Relaxed structures from a DFT study of a regular Al-O bond near the interface of Al2SiO5 on GaN(0001)

They can include metastable forms and reference structures, such as a clean host or a free molecule. Learned potentials proposed many of the starting structures, and made any amorphous part.

A reaction's end (Al30FGa75H5N75O76Si15), relaxed in r2SCAN:
277
Lattice="11.4785 0 0 -0.4415 11.47 0 0.5053 -0.5656 23.5528" pbc="T T T"
N 3.591 0.909 0.027
N 7.239 8.597 0.037
N 0.999 10.121 0.034
N 0.471 1.649 0.056
N 2.697 3.949 0.088
N 8.077 5.543 0.072
N 10.284 7.835 0.06
N 9.385 10.861 0.072
Ga 8.461 0.711 0.499
Ga 5.387 1.481 0.499
Ga 7.571 3.724 0.545
Ga 3.644 7.522 0.537
Ga 10.687 2.988 0.643
Ga 4.509 4.503 0.582
Ga 1.418 5.279 0.63
Ga 9.88 5.993 0.603
Ga 6.7 6.818 0.619
Ga 5.85 9.822 0.558
Ga 2.824 10.539 0.581
Ga 2.246 2.176 0.686
Ga 0.586 8.319 0.651
Ga 8.939 9.07 0.714
Ga -0.326 11.364 0.711
N 8.479 0.679 2.479
N 5.404 1.438 2.478
N 7.604 3.735 2.512
N 3.625 7.555 2.533
N 5.855 9.873 2.524
N 2.766 10.61 2.546
N 2.301 2.184 2.611
N 10.697 2.971 2.589
N 4.518 4.493 2.552
N 1.435 5.289 2.58
N 9.834 6.033 2.562
N 6.731 6.806 2.577
N 0.57 8.326 2.583
N 8.954 9.093 2.631
N -0.337 11.369 2.628
Ga 6.723 0.179 3.163
Ga 3.653 0.915 3.188
Ga 0.536 1.691 3.24
Ga 8.917 2.46 3.165
Ga 5.841 3.223 3.157
Ga 2.759 3.99 3.188
Ga 11.15 4.761 3.205
Ga 8.055 5.522 3.171
Ga 4.956 6.284 3.167
Ga 1.892 7.058 3.227
Ga 10.282 7.811 3.222
Ga 7.165 8.589 3.2
Ga 4.089 9.336 3.17
Ga 1.014 10.108 3.228
Ga 9.36 10.889 3.219
N 6.733 0.18 5.125
N 3.645 0.928 5.147
N 8.935 2.461 5.121
N 5.846 3.231 5.118
N 2.757 3.99 5.147
N 8.062 5.528 5.128
N 4.962 6.294 5.13
N 4.086 9.355 5.136
N 0.551 1.691 5.184
N 11.157 4.76 5.151
N 1.882 7.067 5.174
N 10.282 7.832 5.168
N 7.171 8.597 5.155
N 1.003 10.12 5.175
N 9.379 10.887 5.163
Ga 7.614 3.741 5.748
Ga 11.587 -0.094 5.821
Ga 8.496 0.686 5.782
Ga 5.407 1.453 5.764
Ga 2.325 2.207 5.792
Ga 10.701 2.975 5.769
Ga 4.524 4.513 5.761
Ga 1.445 5.276 5.78
Ga 9.831 6.042 5.762
Ga 6.728 6.803 5.759
Ga 3.657 7.575 5.784
Ga 0.566 8.346 5.823
Ga 8.941 9.099 5.795
Ga 5.842 9.867 5.786
Ga 2.767 10.618 5.814
N 8.511 0.684 7.73
N 5.4 1.466 7.714
N 10.714 2.979 7.715
N 7.622 3.747 7.701
N 4.521 4.524 7.724
N 1.454 5.289 7.729
N 9.848 6.051 7.7
N 6.733 6.807 7.712
N 3.664 7.585 7.732
N 5.84 9.874 7.744
N 11.583 -0.096 7.783
N 2.324 2.207 7.757
N 0.58 8.37 7.778
N 8.951 9.096 7.75
N 2.759 10.622 7.782
Ga 6.733 0.201 8.341
Ga 8.95 2.474 8.343
Ga 5.852 3.25 8.325
Ga 11.161 4.767 8.325
Ga 8.082 5.543 8.306
Ga 3.657 0.93 8.394
Ga 0.541 1.697 8.373
Ga 2.759 4.004 8.355
Ga 4.97 6.311 8.367
Ga 1.908 7.08 8.37
Ga 10.292 7.824 8.374
Ga 7.175 8.592 8.362
Ga 4.082 9.347 8.434
Ga 9.369 10.872 8.425
Ga 1.003 10.149 8.484
N 8.117 5.559 10.235
N 6.721 0.241 10.268
N 0.531 1.696 10.319
N 8.953 2.49 10.287
N 5.85 3.274 10.285
N 2.754 4.011 10.345
N 11.183 4.76 10.259
N 4.971 6.305 10.336
N 1.926 7.09 10.305
N 10.333 7.809 10.317
N 7.166 8.584 10.304
N 3.66 0.93 10.359
N 4.082 9.332 10.396
N 9.33 10.866 10.4
N 0.995 10.189 10.51
Ga 7.642 3.803 10.839
Ga 8.458 0.726 10.949
Ga 5.412 1.481 10.925
Ga 2.297 2.192 10.88
Ga 10.704 2.999 10.919
Ga 4.534 4.535 10.856
Ga 1.425 5.336 10.874
Ga 9.88 6.028 10.907
Ga 6.764 6.79 10.887
Ga 5.867 9.899 10.904
Ga 0.601 8.341 10.957
Ga 8.938 9.03 11.01
Ga 11.498 -0.029 11.089
Ga 3.663 7.558 11.111
Ga 2.827 10.626 11.137
H 9.039 8.661 12.489
O 5.975 10.352 12.62
O 2.305 2.041 12.747
O 11.005 3.112 12.745
O 7.608 3.841 12.683
O 9.929 5.613 12.743
O 6.913 6.396 12.664
O 8.322 1.091 12.807
O 5.426 1.921 12.786
H 2.977 4.529 12.786
O 1.315 5.487 12.784
O 0.975 8.174 12.786
O 11.091 0.426 12.891
O 3.953 4.402 12.887
O 3.594 7.205 12.909
O 3.305 10.678 12.927
Al 7.132 2.292 13.406
Al 8.299 5.425 13.499
Al 0.644 1.939 13.62
Al 11.35 4.698 13.557
Al 3.867 2.08 13.662
Al 2.149 6.773 13.756
Al 9.528 0.223 13.858
O 8.143 10.119 13.999
Si 6.46 10.085 14.099
Si 0.546 8.829 14.216
Al 6.424 7.033 14.263
F 1.073 3.609 14.391
Si 4.272 4.802 14.546
O 10.494 8.931 14.486
O 1.367 10.175 14.469
Si 2.861 10.812 14.462
O 8.192 7.043 14.599
O 5.997 8.633 14.617
O 5.603 5.583 14.802
Al 8.838 8.663 14.846
O 3.442 0.909 14.853
O 8.662 4.473 14.932
O 7.014 2.401 15.069
O 4.106 3.249 15.07
O 1.159 7.555 15.11
O 6.434 -0.299 15.166
O 0.704 1.307 15.186
O 2.963 5.559 15.153
O 11.078 5.383 15.285
O 9.556 0.826 15.435
O 3.55 10.238 15.893
Si 9.697 4.794 16.052
Al 0.077 6.75 16.446
O 8.621 9.236 16.426
Si 6.644 2.429 16.58
Al 1.057 0.754 16.689
Al 3.603 2.312 16.724
Al 5.168 11.063 16.679
O 10.095 3.38 16.842
O 5.289 1.494 16.862
O 0.777 10.508 16.938
Al 9.467 1.39 17.001
O 1.733 3.435 16.971
Al 2.722 4.988 16.983
O 9.601 6.1 17.033
O 6.569 3.883 17.224
O 2.675 0.933 17.414
O 1.425 6.135 17.444
O 7.752 1.61 17.531
O 11.14 8.111 17.453
Al 2.65 10.587 17.461
Al 11.671 3.23 17.716
O 3.978 3.84 17.707
O 3.86 6.583 17.724
O 6.669 6.762 17.762
Si 8.127 9.688 17.838
O 6.509 10.105 17.758
O 11.263 1.373 17.912
Si 0.376 9.378 18.038
O 9.33 -0.294 18.243
Al 8.383 6.711 18.278
O 2.011 9.009 18.273
O 4.208 10.78 18.253
Al 2.379 7.274 18.476
Al 5.518 4.048 18.594
Si 5.284 6.872 18.554
O 8.4 8.435 18.84
O 11.284 4.095 19.174
Al 5.445 10.039 19.238
O 11.197 10.171 19.245
Al 10.7 0.125 19.273
O 8.773 5.292 19.341
O 4.948 8.279 19.319
Al 7.52 1.708 19.383
O 9.142 2.527 19.455
O 6.177 2.793 19.643
O 5.341 5.542 19.566
Si 9.729 4.076 19.688
O 7.083 0.056 19.959
O 2.053 6.925 20.084
O 10.663 0.877 20.921
O 5.36 10.004 21.098
O 1.742 -0.392 21.295
O 7.648 1.937 21.348
O 1.406 2.545 21.302
O 10.106 3.781 21.309
O 2.324 4.701 21.32
O 9.388 7.303 21.292
O 6.365 7.464 21.339
O 8.048 9.852 21.346
O 4.599 2.576 21.424
O 0.245 8.618 21.447
O 2.936 9.028 21.359
Al 9.42 2.115 21.546
Si 6.229 2.905 21.516
O 6.695 4.445 21.505
Al 5.676 5.846 21.511
O 0.244 5.985 21.47
Si 2.437 6.324 21.517
O 4.061 6.656 21.514
Al 4.614 8.413 21.513
Si 6.759 10.796 21.483
Al 0.448 4.208 21.569
Al 7.931 8.132 21.687
Al 0.823 0.968 21.753
Al 3.041 3.176 21.796
Si 1.525 9.572 21.81
Si 10.871 7.295 21.853
H 4.05 0.35 22.559
H 8.545 4.988 22.605
H 9.891 10.219 22.605
N 7.181 -0.354 23.259
N 9.462 1.918 23.438
N 6.312 2.676 23.422
N 2.316 6.504 23.373
N 11.694 4.152 23.515
N 5.48 5.7 23.532
N 4.634 8.72 23.489

A reaction's end (Al30FGa75H5N75O76Si15), relaxed in r2SCAN:
277
Lattice="11.4785 0 0 -0.4415 11.47 0 0.5053 -0.5656 23.5528" pbc="T T T"
N 3.58 0.914 0.03
N 7.229 8.591 0.047
N 0.99 10.127 0.038
N 0.459 1.656 0.065
N 2.683 3.956 0.082
N 8.06 5.544 0.086
N 10.277 7.838 0.065
N 9.374 10.861 0.081
Ga 8.452 0.714 0.505
Ga 5.377 1.484 0.499
Ga 3.628 7.521 0.533
Ga 10.676 3.002 0.644
Ga 7.557 3.724 0.552
Ga 4.494 4.507 0.582
Ga 1.405 5.289 0.622
Ga 9.867 5.993 0.607
Ga 6.681 6.814 0.627
Ga 5.841 9.821 0.562
Ga 2.813 10.544 0.588
Ga 2.235 2.185 0.687
Ga 0.582 8.32 0.654
Ga 8.928 9.07 0.725
Ga -0.338 11.369 0.717
N 8.462 0.68 2.484
N 5.388 1.438 2.481
N 7.586 3.733 2.519
N 3.607 7.552 2.532
N 5.838 9.872 2.527
N 2.283 2.186 2.612
N 10.679 2.975 2.592
N 4.499 4.491 2.553
N 1.417 5.288 2.578
N 9.816 6.032 2.567
N 6.71 6.802 2.585
N 0.554 8.324 2.587
N 8.937 9.091 2.641
N 2.75 10.61 2.55
N -0.355 11.37 2.634
Ga 6.706 0.178 3.169
Ga 3.635 0.917 3.192
Ga 0.518 1.694 3.245
Ga 8.9 2.461 3.173
Ga 5.822 3.223 3.165
Ga 2.739 3.991 3.193
Ga 11.133 4.762 3.213
Ga 8.037 5.519 3.179
Ga 4.934 6.28 3.175
Ga 1.875 7.053 3.232
Ga 10.266 7.807 3.23
Ga 7.145 8.586 3.206
Ga 4.071 9.331 3.173
Ga 0.996 10.107 3.231
Ga 9.34 10.89 3.224
N 6.71 0.175 5.132
N 8.911 2.459 5.131
N 5.823 3.229 5.127
N 8.04 5.521 5.139
N 4.936 6.285 5.137
N 4.063 9.346 5.137
N 3.621 0.927 5.15
N 0.526 1.691 5.191
N 2.733 3.985 5.153
N 11.135 4.757 5.161
N 1.859 7.056 5.18
N 10.258 7.823 5.179
N 7.144 8.59 5.159
N 0.978 10.115 5.177
N 9.351 10.886 5.17
Ga 11.562 -0.096 5.821
Ga 8.47 0.686 5.795
Ga 5.383 1.45 5.771
Ga 2.3 2.205 5.804
Ga 10.675 2.974 5.782
Ga 7.591 3.736 5.766
Ga 4.497 4.506 5.777
Ga 1.424 5.265 5.797
Ga 9.807 6.032 5.779
Ga 6.701 6.795 5.765
Ga 3.633 7.567 5.795
Ga 0.546 8.338 5.826
Ga 8.913 9.094 5.793
Ga 5.817 9.862 5.793
Ga 2.745 10.613 5.809
N 8.479 0.687 7.748
N 5.373 1.46 7.716
N 10.681 2.978 7.73
N 7.596 3.738 7.723
N 4.488 4.512 7.739
N 1.429 5.266 7.749
N 9.818 6.034 7.726
N 6.698 6.796 7.718
N 3.632 7.571 7.74
N 8.914 9.09 7.746
N 11.548 -0.102 7.782
N 2.29 2.2 7.774
N 0.556 8.357 7.78
N 5.809 9.866 7.752
N 2.734 10.613 7.767
Ga 5.819 3.243 8.345
Ga 8.039 5.537 8.323
Ga 6.698 0.194 8.351
Ga 3.629 0.917 8.392
Ga 0.503 1.691 8.377
Ga 8.927 2.472 8.376
Ga 2.736 3.989 8.404
Ga 11.142 4.756 8.359
Ga 4.936 6.296 8.391
Ga 1.879 7.055 8.386
Ga 10.26 7.823 8.36
Ga 7.141 8.578 8.362
Ga 4.044 9.336 8.438
Ga 9.333 10.863 8.421
Ga 0.981 10.145 8.466
N 6.683 0.227 10.284
N 3.632 0.907 10.341
N 0.465 1.683 10.326
N 8.941 2.491 10.343
N 5.82 3.263 10.291
N 11.162 4.752 10.311
N 8.057 5.558 10.266
N 4.932 6.287 10.348
N 1.884 7.052 10.314
N 10.288 7.812 10.296
N 7.127 8.569 10.307
N 2.724 3.969 10.409
N 4.033 9.321 10.398
N 9.281 10.85 10.399
N 0.969 10.191 10.471
Ga 5.365 1.476 10.925
Ga 2.247 2.131 10.904
Ga 7.599 3.789 10.861
Ga 9.833 6.038 10.861
Ga 6.707 6.797 10.911
Ga 0.566 8.339 10.915
Ga 5.816 9.882 10.893
Ga 11.461 -0.07 11.042
Ga 8.416 0.713 10.96
Ga 10.701 3.001 10.977
Ga 4.498 4.51 10.955
Ga 1.424 5.307 10.973
Ga 8.896 9.018 11.01
Ga 3.611 7.545 11.117
Ga 2.788 10.625 11.168
H 8.992 8.619 12.486
O 5.994 10.216 12.625
O 2.136 1.477 12.657
O 7.562 3.83 12.718
O 9.794 5.624 12.702
O 0.929 8.315 12.698
O 8.234 1.076 12.822
O 5.317 1.895 12.785
H 5.678 5.403 12.811
O 6.775 6.383 12.763
O 10.964 0.338 12.885
O 11.182 3.134 12.877
O 4.881 4.759 12.872
O 1.145 5.554 12.851
O 3.534 7.186 12.905
O 3.346 10.593 12.943
F 2.894 3.64 13.185
Al 7.011 2.27 13.41
Al 0.565 1.65 13.515
Al 11.171 4.814 13.493
Al 8.222 5.41 13.534
Al 3.673 2.126 13.601
Al 2.218 6.599 13.837
Al 9.419 0.209 13.879
O 8.139 10.089 14.014
Si 6.455 10.053 14.117
Si 0.587 8.835 14.165
Si 4.424 4.77 14.511
Al 6.431 7.059 14.462
O 10.539 8.892 14.509
O 1.376 10.2 14.503
Si 2.887 10.823 14.455
O 8.206 7.05 14.604
O 3.446 0.935 14.849
O 5.983 8.656 14.756
Al 8.887 8.661 14.847
O 8.737 4.49 14.933
O 1.191 7.526 15.033
O 6.475 -0.267 15.134
O 7.177 2.384 15.076
O 4.328 3.22 15.058
O 3.028 5.462 15.098
O 5.622 5.663 15.082
O 0.802 1.691 15.183
O 11.186 5.259 15.261
O 9.703 0.791 15.442
O 3.597 10.281 15.886
Si 9.774 4.774 16.061
Al 0.12 6.783 16.404
O 8.642 9.229 16.421
Al 1.158 0.947 16.644
Al 3.828 2.283 16.616
Si 6.767 2.425 16.578
Al 5.237 11.046 16.665
O 5.432 1.464 16.853
O 10.094 3.403 16.919
O 0.826 10.68 16.938
Al 9.546 1.35 17.014
O 1.649 3.563 16.993
Al 2.752 4.988 16.96
O 9.72 6.136 16.984
O 6.646 3.868 17.233
O 11.2 8.211 17.33
O 2.78 1.044 17.374
O 1.48 6.206 17.387
Al 2.698 10.677 17.441
O 7.849 1.607 17.548
O 4.018 3.815 17.641
O 3.903 6.589 17.69
O 6.728 6.791 17.732
Al 11.665 3.29 17.808
Si 8.18 9.698 17.836
O 6.563 10.12 17.753
O 11.316 1.42 17.923
Si 0.431 9.461 17.956
O 9.405 -0.29 18.226
Al 8.441 6.744 18.241
O 2.057 9.069 18.189
O 4.259 10.807 18.241
Al 2.432 7.329 18.429
Si 5.329 6.877 18.514
Al 5.54 4.04 18.565
O 8.468 8.45 18.835
Al 5.478 10.042 19.228
O 11.258 10.178 19.217
Al 10.77 0.135 19.271
O 11.297 4.123 19.292
O 8.802 5.326 19.296
O 4.985 8.287 19.272
Al 7.537 1.711 19.396
O 9.145 2.559 19.51
O 5.378 5.547 19.525
O 6.178 2.782 19.629
Si 9.712 4.109 19.734
O 7.125 0.044 19.959
O 2.064 6.955 20.03
O 10.67 0.891 20.916
O 5.363 10.004 21.087
O 1.74 -0.376 21.303
O 1.399 2.554 21.301
O 2.319 4.712 21.286
O 9.387 7.28 21.303
O 6.355 7.466 21.339
O 7.633 1.935 21.356
O 4.59 2.591 21.415
O 10.06 3.831 21.358
O 2.925 9.037 21.355
O 8.048 9.831 21.359
Al 9.41 2.133 21.547
Si 6.219 2.909 21.515
Al 0.44 4.224 21.53
O 6.686 4.449 21.492
Al 5.659 5.849 21.496
O 0.295 6.027 21.472
Si 2.404 6.342 21.477
O 4.043 6.663 21.486
Al 4.603 8.419 21.523
O 0.226 8.644 21.453
Si 6.766 10.785 21.487
Al 7.927 8.113 21.702
Al 0.82 0.981 21.766
Al 3.032 3.193 21.788
Si 1.517 9.585 21.814
Si 10.872 7.311 21.862
H 4.037 0.353 22.562
H 8.53 4.988 22.618
H 9.879 10.218 22.614
N 7.175 -0.356 23.26
N 9.452 1.921 23.439
N 6.299 2.68 23.422
N 2.31 6.513 23.362
N 11.684 4.162 23.5
N 5.464 5.702 23.524
N 4.624 8.724 23.49

A reaction's end (Al30FGa75H5N75O76Si15), relaxed in r2SCAN:
277
Lattice="11.4785 0 0 -0.4415 11.47 0 0.5053 -0.5656 23.5528" pbc="T T T"
N 3.583 0.913 0.027
N 7.23 8.6 0.034
N 0.991 10.124 0.038
N 0.466 1.652 0.066
N 2.693 3.954 0.086
N 8.069 5.544 0.075
N 10.28 7.835 0.061
N 9.378 10.861 0.075
Ga 8.452 0.708 0.506
Ga 5.379 1.482 0.501
Ga 3.635 7.528 0.536
Ga 10.681 2.997 0.642
Ga 7.564 3.726 0.552
Ga 4.502 4.507 0.587
Ga 1.404 5.278 0.623
Ga 9.878 5.987 0.594
Ga 6.697 6.821 0.621
Ga 5.841 9.825 0.558
Ga 2.816 10.543 0.583
Ga 2.242 2.182 0.688
Ga 0.579 8.321 0.654
Ga 8.931 9.069 0.713
Ga -0.335 11.367 0.716
N 8.469 0.678 2.482
N 5.396 1.439 2.478
N 7.595 3.735 2.515
N 3.617 7.557 2.531
N 5.845 9.875 2.524
N 2.759 10.612 2.547
N 2.294 2.185 2.611
N 10.689 2.973 2.589
N 4.509 4.494 2.553
N 1.426 5.289 2.576
N 9.827 6.032 2.557
N 6.723 6.808 2.576
N 0.563 8.328 2.584
N 8.945 9.093 2.629
N -0.345 11.37 2.631
Ga 6.713 0.18 3.167
Ga 3.646 0.917 3.192
Ga 0.528 1.694 3.24
Ga 8.909 2.461 3.165
Ga 5.831 3.222 3.158
Ga 2.749 3.992 3.186
Ga 11.142 4.762 3.204
Ga 8.047 5.523 3.168
Ga 4.947 6.286 3.166
Ga 1.885 7.057 3.224
Ga 10.274 7.81 3.217
Ga 7.156 8.591 3.198
Ga 4.08 9.336 3.173
Ga 1.007 10.11 3.228
Ga 9.351 10.889 3.218
N 6.72 0.181 5.127
N 8.923 2.461 5.12
N 5.835 3.228 5.115
N 2.748 3.988 5.144
N 8.05 5.527 5.125
N 4.951 6.293 5.125
N 4.075 9.355 5.139
N 3.637 0.928 5.15
N 0.543 1.691 5.184
N 11.148 4.76 5.15
N 1.874 7.066 5.17
N 10.273 7.833 5.164
N 7.161 8.596 5.151
N 0.996 10.122 5.175
N 9.369 10.89 5.161
Ga 7.599 3.739 5.748
Ga 11.578 -0.093 5.819
Ga 8.483 0.686 5.782
Ga 5.396 1.455 5.775
Ga 2.316 2.207 5.794
Ga 10.688 2.973 5.765
Ga 4.516 4.511 5.758
Ga 1.439 5.273 5.775
Ga 9.819 6.041 5.754
Ga 6.715 6.803 5.756
Ga 3.649 7.571 5.785
Ga 0.56 8.346 5.814
Ga 8.93 9.101 5.786
Ga 5.834 9.868 5.784
Ga 2.758 10.621 5.819
N 8.495 0.683 7.728
N 5.387 1.468 7.726
N 10.697 2.974 7.711
N 7.601 3.743 7.698
N 4.513 4.517 7.712
N 1.45 5.284 7.724
N 9.834 6.052 7.693
N 6.714 6.806 7.707
N 3.655 7.575 7.734
N 8.939 9.101 7.738
N 5.833 9.874 7.739
N 11.574 -0.098 7.781
N 2.314 2.208 7.76
N 0.577 8.369 7.769
N 2.751 10.624 7.789
Ga 6.719 0.2 8.347
Ga 8.927 2.474 8.339
Ga 11.152 4.764 8.297
Ga 8.061 5.539 8.29
Ga 10.283 7.833 8.347
Ga 3.645 0.935 8.411
Ga 0.532 1.696 8.367
Ga 5.83 3.256 8.354
Ga 2.765 4.003 8.363
Ga 4.956 6.288 8.379
Ga 1.898 7.074 8.363
Ga 7.166 8.589 8.353
Ga 4.08 9.341 8.422
Ga 9.356 10.876 8.419
Ga 0.993 10.146 8.48
N 11.173 4.762 10.233
N 8.094 5.556 10.216
N 6.706 0.233 10.275
N 0.516 1.698 10.312
N 8.924 2.49 10.283
N 5.822 3.282 10.307
N 2.755 4.013 10.341
N 4.956 6.271 10.337
N 1.911 7.073 10.312
N 10.328 7.827 10.282
N 7.164 8.581 10.294
N 3.64 0.942 10.386
N 4.082 9.32 10.378
N 9.318 10.874 10.393
N 0.985 10.18 10.514
Ga 7.612 3.806 10.842
Ga 1.423 5.305 10.82
Ga 9.863 6.047 10.823
Ga 5.409 1.485 10.944
Ga 2.272 2.216 10.892
Ga 10.679 3.003 10.887
Ga 6.741 6.788 10.866
Ga 0.591 8.331 10.948
Ga 5.862 9.89 10.905
Ga 8.443 0.724 10.953
Ga 4.512 4.526 11.026
Ga 8.933 9.035 10.997
Ga 11.487 -0.025 11.077
Ga 3.67 7.54 11.078
Ga 2.828 10.618 11.114
H 9.1 8.697 12.479
O 9.883 5.736 12.648
O 6.877 6.417 12.65
O 6.075 10.287 12.625
O 10.93 3.133 12.703
O 7.613 3.86 12.701
O 8.325 1.08 12.823
O 5.467 1.873 12.803
O 2.218 2.215 12.766
O 0.99 8.1 12.787
O 11.08 0.435 12.884
O 4.144 4.226 12.915
O 1.278 5.403 12.863
O 3.641 7.131 12.866
O 3.363 10.56 12.876
H 1.736 4.586 13.143
Al 7.137 2.29 13.418
Al 8.284 5.463 13.441
Al 0.571 1.978 13.605
Al 3.871 2.302 13.596
Al 10.917 4.667 13.703
Al 2.236 6.781 13.783
Al 9.536 0.206 13.852
O 8.219 10.072 14.037
Si 6.53 10.066 14.118
Si 0.626 8.88 14.179
Al 6.408 7.043 14.26
O 1.352 10.289 14.35
Si 2.884 10.888 14.366
F 0.716 3.69 14.525
Si 4.308 4.807 14.459
O 8.187 6.995 14.573
O 10.589 8.809 14.566
O 3.504 0.979 14.679
O 9.211 4.452 14.665
O 6.03 8.642 14.677
O 5.605 5.618 14.848
Al 8.903 8.591 14.886
O 7.146 2.522 15.086
O 4.105 3.302 15.139
O 2.971 5.565 15.085
O 1.43 7.742 15.121
O 6.529 -0.277 15.163
O 0.766 1.332 15.15
O 9.615 0.803 15.437
O 11.121 5.718 15.369
O 3.552 10.319 15.819
Si 9.785 4.972 16.091
Al 0.383 6.95 16.367
O 8.643 9.207 16.45
Al 5.624 -0.375 16.632
Si 6.704 2.456 16.583
Al 1.065 0.8 16.667
Al 3.647 2.366 16.719
O 5.336 1.522 16.812
O 10.202 3.634 16.916
O 0.785 10.539 16.908
O 1.767 3.481 17.007
Al 2.791 5.015 16.983
O 9.219 6.152 16.965
Al 9.439 1.12 17.054
O 2.705 0.967 17.346
O 6.633 3.89 17.267
O 11.174 8.12 17.438
Al 2.665 10.623 17.392
O 7.776 1.582 17.539
O 1.515 6.187 17.455
O 4.021 3.861 17.734
O 3.885 6.59 17.725
Al 11.698 3.296 17.757
O 6.624 6.797 17.814
O 6.519 10.083 17.764
O 11.239 1.381 17.895
Si 8.115 9.625 17.859
Si 0.403 9.403 18.018
O 2.041 9.041 18.232
O 4.223 10.798 18.198
O 9.357 -0.343 18.252
Al 8.308 6.687 18.344
Al 2.446 7.322 18.512
Al 5.551 4.068 18.614
Si 5.258 6.884 18.604
O 8.383 8.416 18.896
Al 5.429 10.056 19.228
O 11.227 10.181 19.233
Al 10.73 0.132 19.297
O 11.343 4.054 19.31
O 4.874 8.298 19.345
Al 7.523 1.719 19.4
O 8.806 5.294 19.389
O 9.149 2.518 19.474
O 5.325 5.549 19.603
O 6.179 2.796 19.653
Si 9.738 4.062 19.718
O 7.09 0.059 19.948
O 2.053 6.955 20.097
O 10.664 0.876 20.936
O 5.355 10.02 21.089
O 1.726 -0.387 21.297
O 1.418 2.538 21.298
O 10.074 3.778 21.348
O 2.328 4.704 21.301
O 9.384 7.307 21.302
O 6.358 7.471 21.326
O 8.045 9.862 21.349
O 7.638 1.929 21.36
O 4.597 2.567 21.43
O 0.235 8.627 21.449
O 2.93 9.057 21.359
Si 6.222 2.906 21.533
Al 0.442 4.202 21.503
O 6.684 4.448 21.514
Al 5.664 5.852 21.533
O 0.255 5.995 21.47
Si 2.422 6.326 21.525
O 4.048 6.669 21.529
Al 4.599 8.427 21.509
Si 6.755 10.805 21.481
Al 9.41 2.112 21.568
Al 7.925 8.138 21.684
Al 0.825 0.976 21.769
Al 3.041 3.181 21.795
Si 1.515 9.58 21.816
Si 10.87 7.298 21.856
H 4.043 0.354 22.559
H 8.537 4.985 22.608
H 9.884 10.223 22.609
N 7.172 -0.352 23.258
N 6.305 2.678 23.43
N 2.307 6.506 23.377
N 9.453 1.914 23.452
N 11.691 4.151 23.492
N 5.474 5.706 23.538
N 4.626 8.727 23.486
